formula & case & method & remark & quadrupole coupling C_Q of ⁶⁷Zn [MHz] & field-gradient asymmetry η \\
\hline
underdense amorphous InGaZnO4 of density 4.75 g/cm³ & Zn atom (bonded to 5 O at 1.95 to 2.13 Å), non-defective cell, melt-quench realization 1 & r²SCAN & such values missed their lab check; a learned potential made the glass & 18.7 & 0.70 \\